Simulation summary

LAK on r2SCAN geometries gives an O atom (bonded to 1 In, 1 Ga and 1 Zn; 3.15 Å from the defect) at an O vacancy with one H 2.9 Å away (charge -1; as H on metal; the missing O was bonded to 1 In, 1 Ga and 2 Zn; the metals nearest to the vacant site are Ga at 1.7 Å, In at 1.9 Å, Zn at 2.2 Å, Zn at 2.3 Å and In at 3.6 Å) in a-InGaZnO (In:Ga:Zn = 3:2:1) (remark: such values missed their lab check; a learned potential made the glass; it may ionize in a larger cell; metals trap two of the electrons, and in HSE06 such forms are almost never as stable as charge +1) a ¹⁷O quadrupole coupling constant (C_Q) of 4.39 MHz.